First-principles data

Calculations on tetragonal MnFePtCo(110) (space group No. 99) (4.1 Å thick) with DFT-r2SCAN yield an electronic DOS in a window of about ±0.2 eV centered on the Fermi energy of 0.518 states/eV per atom, a spin polarisation near the Fermi level of -25.37 % and a largest atomic spin magnetic moment of 4.026 μB.
Calculations on the (010) surface of FeNiB2 (space group Amm2) (7.0 Å film) with DFT (LDA) yield an electronic DOS in a window of about ±0.2 eV centered on the Fermi energy of 0.641 states/eV per atom, a spin polarisation near the Fermi level of -27.45 % and a largest atomic spin magnetic moment of 1.420 μB.
With PBE+D3(BJ), we obtain for tetragonal Na₂Zn(101) (space group No. 140) (11.2 Å thick) an electronic DOS in a window of about ±0.2 eV centered on the Fermi energy of 0.476 states/eV per atom.
With DFT-PBE, we obtain for the (101̄0) facet of hexagonal molybdenum mononitride (MoN) (space group No. 194) (7.4 Å thick) an electronic DOS in a window of about ±0.2 eV centered on the Fermi energy of 0.634 states/eV per atom.
Calculations on rhombohedral FeCo₂Ni₄(112̄0) (space group No. 166) (6.1 Å thick) with DFT-PBEsol yield an electronic DOS in a window of about ±0.2 eV centered on the Fermi energy of 1.197 states/eV per atom, a spin polarisation near the Fermi level of -71.18 % and a largest atomic spin magnetic moment of 2.913 μB.
Calculations on trigonal CdMn₃Te₄ (space group No. 164) with DFT-PBE (remark: not the ground state) yield an electronic DOS in a window of about ±0.2 eV centered on the Fermi energy of 0.568 states/eV per atom, a spin polarisation near the Fermi level of 17.99 %, a Hill shear modulus of 13.97 GPa, a modulus of elasticity (Hill average) of 38.29 GPa, an elastic constant C11 of 73.47 GPa and an elastic constant C12 of 40.69 GPa.
Calculations on a film with its surfaces parallel to the (100) planes of TaMoGe₂Si₂ (approximately 8 Å thick, indexed in the unit cell of the ordered structure) with SCAN yield an electronic DOS in a window of about ±0.2 eV centered on the Fermi energy of 0.557 states/eV per atom.
With PBEsol+D3(BJ), we obtain for the (311) surface of antifluorite Be2B (space group Fm-3m) (11.0 Å film) an electronic DOS in a window of about ±0.2 eV centered on the Fermi energy of 0.319 states/eV per atom.